DFT results

A surface Ti atom (bonded to 5 N, and to O of the adsorbate; 1.1 Å below the adsorbate-free surface's top heavy atom; one of 3 alike) beside reacted CO2 (turned into CHNO2 (with NH from the slab, on Ti)) on TiN(111), with a full layer of NH in the places of the next N (coverage 1.08 per nm²) was studied in r²SCAN ΔSCF on r²SCAN+rVV10 geometries (remark: its lab check passed, but had no case like this; an idealized termination; its calibration, in a metal, may not carry over; other products may be lower), where its Ti 2p3/2 core-level binding energy (CLBE, Fermi-level reference, aligned to one measured peak) equals 454.88 eV. A Ti atom (in C3H8O2Ti; bonded to 2 O, and to 2 O of the surface) of the adsorbed product of the step (O)2Ti(OiPr)2* + H2O → (O)2Ti(OH)(OiPr)* + iPrOH (earlier: Ti(OiPr)4 binds at O-H and loses OiPr as iPrOH, then the grafted group loses OiPr as iPrOH to another O-H) on hydroxylated anatase TiO2(001) at a terminal OH coverage of 4.7 nm⁻² (adsorbed at a surface density of 0.78 × 10¹⁴ per cm²) was studied in r²SCAN ΔSCF on r²SCAN+rVV10 geometries (remark: its lab check passed, but had no case like this; the real surface's full reconstruction is left out; its calibration, in a metal, may not carry over; the product may have lower forms; less sure for a transition metal in a compound), where its Ti 2p3/2 binding energy (referenced to the vacuum level of the adsorbate-free surface, calibrated to one measured line) equals 462.77 eV. A surface Ti atom (bonded to 8 Si, and to Se of the adsorbate; level with the adsorbate-free surface's top heavy atom) beside intact adsorbed H2Se on bare C54-TiSi2(001) (coverage 0.64 per nm²) was studied in PBEsol ΔSCF on r²SCAN+rVV10 geometries (remark: its lab check passed, but had no case like this; the thin slab distorts; the surface is metastable, as it has a lower form; its calibration, in a metal, may not carry over; at best metastable, as a reacted form is lower), where its Ti 2p3/2 core-level binding energy (CLBE, Fermi-level reference, aligned to one measured peak) equals 453.80 eV. A surface Ti atom (bonded to 9 Ti, and to Cl of the adsorbate; 0.1 Å below the adsorbate-free surface's top heavy atom; one of 4 alike) beside reacted HfCl4 (split into Cl2Hf (on Ti) and 2 × Cl (on Ti)) on clean Ti(0001) (adsorbed at a surface density of 0.84 × 10¹⁴ per cm²) was studied in r²SCAN ΔSCF on r²SCAN+rVV10 geometries (remark: its lab check passed, but had no case like this; other products may be lower), where its Ti 2p3/2 core-level binding energy (CLBE, Fermi-level reference, aligned to one measured peak) equals 453.72 eV, its Ti 2p3/2 binding energy shift relative to the substrate peak equals -0.01 eV, its Ti 2p3/2 core-level shift excluding final-state screening, relative to the same line of the substrate equals 0.15 eV and its Ti 2p3/2 core-level shift from the substrate line (final-state part only) equals -0.16 eV.